Calculated properties

## cobalt interstitial in amorphous LaAlO3, charge 0, mean over cells
r2SCAN results
remark: a learned potential made the glass
Bader atomic charge of Co at the migration starting point: 0.22 e
net magnetic moment (spin) before the hop: 1 μ_B
nearest-neighbor distance of Co in the initial state of migration: 1.85 Å
network deformation energy of the glass in the initial configuration of the diffusion hop: 0.65 eV

## adsorbate-free CoSi2(111) cut to expose an intact Si-Co-Si sandwich layer, surface Co atom (bonded to 7 Si, and to Si of the adsorbate; 0.4 Å below the adsorbate-free surface's top heavy atom) beside reacted SiBr4 (split into Br2Si (on Co and Si) and 2 × Br (on Co and Si)), coverage 0.91 per nm²
r²SCAN on r²SCAN+rVV10 geometries results
remark: other products may be lower
Q_Bader of Co (ground state): -1.06 e
Co Bader charge (core-hole state, incl. hole charge): -0.77 e

## ZrC (space group Fm-3m, No. 225), vacancy-mediated Co diffusion, on Zr's site, paired with a vacancy of Zr
r2SCAN results
Bader charge on Co in the most stable configuration: 0.49 e
Co magnetic moment in the lowest-energy configuration: 0.82 μ_B
relaxation volume in the lowest-energy state: 2.4 Å3
d_min(Co-C) in the lowest-energy configuration: 1.76 Å

## bare NiSi(010), in the setting Pnma, whose b is the shortest axis, Co atom (bonded to 4 C and Co) of intact adsorbed dicobalt hexacarbonyl tert-butylacetylene, coverage 0.44 per nm²
r²SCAN on r²SCAN+rVV10 geometries results
remark: the thin slab distorts; the surface is metastable, as it has a lower form; partly dissociated, with a bond stretched by over 18%; a bond of the surface opens
Q_Bader of Co (ground state): 0.53 e
Co Bader charge (core-hole state, incl. hole charge): 0.37 e
core-hole-induced increase in the adsorbate's Bader electron count (overestimates CT): 0.88

## an extra Co atom in amorphous ZrSiO4, charge +2, mean over cells' lowest sites
r2SCAN results
remark: a learned potential made the glass
Bader charge on the Co atom: 1.35 e
spin moment of the whole cell (N↑ − N↓): 3 μ_B

## an extra Co atom in amorphous Si4O5N2, charge 0, mean over cells
r2SCAN results
remark: a learned potential made the glass; an electronic state is unsure; charge or spin leaves the guest in some cells
Co Bader charge, transition-state configuration of migration: 0.51 e
M_tot (migration transition state): 3 μ_B
dNN(Co) at the migration transition state: 2.08 Å
glass strain energy at the top of the migration barrier: 1.48 eV

## clean Co(0001), surface Co atom (bonded to 9 Co, and to C of the adsorbate; 0.1 Å above the adsorbate-free surface's top heavy atom) beside intact adsorbed Pt(MeCp)Me3, coverage 1.19 per nm²
r²SCAN on r²SCAN+rVV10 geometries results
remark: at best metastable, as a reacted form is lower
Q_Bader of Co (ground state): 0.03 e
Co Bader charge (core-hole state, incl. hole charge): -0.06 e
m_spin at the Co site (ground state): 1.74 μ_B
local spin magnetic moment on Co in the core-hole state: 0.46 μ_B

## hydroxylated monoclinic HfO2(-111), with 2.3 terminal OH and 2.3 bridging OH per nm², Co atom (bonded to N and 3 C) of intact adsorbed Co(CO)3(NO), coverage 0.76 per nm²
r²SCAN on r²SCAN+rVV10 geometries results
remark: a bond of the surface opens
Q_Bader of Co (ground state): 0.69 e
Co Bader charge (core-hole state, incl. hole charge): 0.54 e
core-hole-induced increase in the adsorbate's Bader electron count (overestimates CT): 0.21

## clean Ge(100)-p(2×2) with buckled dimers, Co atom (bonded to 5 C and Co) of intact adsorbed dicobalt hexacarbonyl tert-butylacetylene, coverage 0.78 per nm²
r²SCAN on r²SCAN+rVV10 geometries results
remark: partly dissociated, with a bond stretched by over 18%
Q_Bader of Co (ground state): 0.60 e
Co Bader charge (core-hole state, incl. hole charge): 0.45 e
core-hole-induced increase in the adsorbate's Bader electron count (overestimates CT): 0.39

## clean Mo(110), Co atom (in C11H10Co2O5; bonded to 4 C and Co, and to 2 Mo of the surface) of the adsorbed product of the step CCTBA → CO* + C11H10Co2O5* (CCTBA dissociates at its Co-C bond), coverage 0.89 per nm²
r²SCAN on r²SCAN+rVV10 geometries results
remark: the product may have lower forms
Q_Bader of Co (ground state): 0.35 e
Co Bader charge (core-hole state, incl. hole charge): 0.24 e
core-hole-induced increase in the adsorbate's Bader electron count (overestimates CT): 0.97

## RhAl (space group Pm-3m), Co migration by the vacancy mechanism, on Rh's site, paired with a vacancy of Rh
r2SCAN results
Bader charge on Co at the saddle point: -1.44 e
local magnetic moment on Co in the transition state: 1.12 μ_B
relaxation volume at the saddle point: -0.2 Å3
minimum Co-Al distance at the transition state: 2.53 Å
minimum Co-Rh distance at the transition state: 2.96 Å

## clean Al(111), Co atom (in C12H10Co2O6; bonded to 5 C and Co, and to Al of the surface; one of 2 alike) of reacted dicobalt hexacarbonyl tert-butylacetylene (rearranged), coverage 0.91 per nm²
r²SCAN on r²SCAN+rVV10 geometries results
remark: other products may be lower
Q_Bader of Co (ground state): 0.36 e
Co Bader charge (core-hole state, incl. hole charge): 0.26 e
core-hole-induced increase in the adsorbate's Bader electron count (overestimates CT): 0.87

## an extra Co atom in amorphous Nb2O5, charge +3, mean over cells' lowest sites
r2SCAN results
remark: a learned potential made the glass
Bader charge on the Co atom: 1.60 e
spin moment of the whole cell (N↑ − N↓): 2 μ_B

## an extra Co atom in amorphous Ta3N5, charge +2, mean over cells' lowest sites
r2SCAN results
remark: a learned potential made the glass
Bader charge on the Co atom: 1.11 e
spin moment of the whole cell (N↑ − N↓): 2 μ_B

## cobalt interstitial in amorphous TeO2, charge +2, mean over cells
r2SCAN results
remark: a learned potential made the glass
Co Bader charge, transition-state configuration of migration: 1.33 e
M_tot (migration transition state): 3 μ_B
dNN(Co) at the migration transition state: 1.89 Å
glass strain energy at the top of the migration barrier: 3.04 eV